Calculated properties

* WTiO₄ (space group P2₁/c, No. 14): PBE unit-cell parameter a 5.612 Å, unit cell dimension b 4.797 Å, c lattice constant 5.629 Å, calculated density 7.353 g/cm^3, mean distance to the closest neighbouring atom 1.989 Å, cell angle beta (conventional cell) 118.2 degrees